TiTaC$_{2}$ (R$\bar{3}$m, rhombohedral), (11$\bar{2}$0) slab, 9.3 Å film by rev-vdW-DF2 -> electronic density of states near the Fermi level (within about 0.2 eV) 0.379 states/eV per atom
Cd2AsCl (R3m), (11-20) surface, 6.6 Å film by GGA-PBEsol -> E$_{vac}$ − E$_{VBM}$ 5.37 eV
HfTiO4 (Pc), (010) surface, 10.0 Å film by GGA-PBEsol -> E$_{vac}$ − E$_{VBM}$ 7.42 eV
B20 nickel monosilicide (P2$_{1}$3, cubic) by GGA-PBE -> electronic density of states near the Fermi level (within about 0.4 eV) 0.355 states/eV per atom
germanium arsenide, Al incorporated on the Ge sublattice (site 3 of 3) in a sheet, 8.33% Al by r²SCAN -> height difference Δz between the highest and lowest atoms 5.049 Å, average distance from the impurity site to the 4 nearest atoms 2.505 Å, relative change in area per atom -0.607 %
VSnS$_{4}$ (P2/m, monoclinic), sheet, 2 layers by PBE+D3(BJ) -> average nearest-neighbour interatomic distance 2.392 Å, height difference Δz between the highest and lowest atoms 8.420 Å, average layer spacing d$_{avg}$ 5.507 Å
BiSbSeTe$_{2}$ (R3m, rhombohedral) by PBE+D3(BJ) -> c$_{44}$ 31.34 GPa
Cd$_{2}$Hg$_{3}$SeTe$_{4}$ (Imm2, orthorhombic), (100) slab, 4.6 Å film by MACE-MPA-0 (machine-learned potential) -> specific surface energy 0.10 J m-2